{"compound": "interstitial O in amorphous In-Ga-Zn oxide (In:Ga:Zn = 4:2:3)", "system": "at a site where it rests at charge 0 as a peroxide ion, with O bonded to In at 2.12 Å, In at 2.20 Å, In at 2.55 Å, and O bonded to Zn at 1.94 Å, In at 2.18 Å, Ga at 2.23 Å", "method": "HISS", "remark": "a learned potential made the glass; not checked against measurements, and a related check on crystals missed; a single hole may be bound too weakly; one site in one model; includes a lasting rearrangement of the glass", "(0/-1) thermodynamic transition level below the conduction band edge [eV]": 0.64, "(-1/-2) thermodynamic transition level below the conduction band edge [eV]": 1.75, "acceptor ionization energy (0/-1) [eV]": 2.68, "(-1/-2) thermodynamic transition level above the valence band edge [eV]": 1.56}
{"compound": "O_i in a-InGaZnO4", "system": "at a site where it rests at charge 0 as a peroxide ion, with O bonded to Ga at 1.94 Å, In at 2.21 Å, and O bonded to In at 2.10 Å, Zn at 2.17 Å", "method": "HISS", "remark": "a learned potential made the glass; not checked against measurements, and a related check on crystals missed; a single hole may be bound too weakly; one site in one model", "(0/-1) thermodynamic transition level below the conduction band edge [eV]": 1.16, "(-1/-2) thermodynamic transition level below the conduction band edge [eV]": 2.26, "acceptor ionization energy (0/-1) [eV]": 2.11, "(-1/-2) thermodynamic transition level above the valence band edge [eV]": 1.01}
{"compound": "N on O's site in amorphous In-Ga-Zn oxide (In:Ga:Zn = 2:2:1)", "system": "at an O site originally bonded to Ga at 1.83 Å, Ga at 1.87 Å, In at 2.19 Å", "method": "HISS", "remark": "a learned potential made the glass; not checked against measurements, and a related check on crystals missed; one site in one model", "(+1/-1) thermodynamic transition level below the conduction band edge [eV]": 1.27, "(+1/-1) thermodynamic transition level above the valence band edge [eV]": 2.24}
{"compound": "interstitial O in amorphous In-Zn-O with an In/Zn atomic ratio of 5/1", "system": "at a site where it rests at charge 0 as a peroxide ion, with O bonded to Zn at 1.98 Å, Zn at 2.05 Å, In at 2.22 Å, and O bonded to Zn at 2.01 Å, In at 2.42 Å, In at 2.44 Å", "method": "r2SCAN", "remark": "a learned potential made the glass; not checked against measurements, and a related check on crystals missed; the RPA puts such levels lower in energy; one site in one model; includes a lasting rearrangement of the glass", "(0/-2) thermodynamic transition level below the conduction band edge [eV]": 0.35}